Computed values

Pd4Cu3Si (I4/mmm, #139); r2SCAN; interband ε_2 at 0.5 eV: 65; interband ε_2 at 0.75 eV: 42; interband ε_2 at 1 eV: 29; interband ε_2 at 1.25 eV: 22; interband ε_2 at 1.5 eV: 23; interband ε_2 at 2 eV: 16
Ba2Pd6AuSi (C2/m, #12); r2SCAN; mean Bader basin volume V_Bader of Ba: 26.0 Å3; mean Bader basin volume V_Bader of Pd: 21.3 Å3; mean Bader basin volume V_Bader of Au: 25.3 Å3; mean Bader basin volume V_Bader of Si: 12.5 Å3
BaCu2Zn2As3 (Cmcm, #63); r2SCAN; CIELAB lightness L*: 70; redness (a*): -3; b*: -4; CIE 1976 a,b chroma: 5
LiAcAsH (P4/nmm); r2SCAN; actinium 6d occupation number per atom: 1.9; actinium 5f occupation number per atom: 0.4; occupied Ac 5f band center relative to the valence band maximum: -2.54 eV; arsenic 4s occupation number per atom: 1.5; occupied As 4s band center relative to the valence band maximum: -9.74 eV; arsenic 4p occupation number per atom: 4.1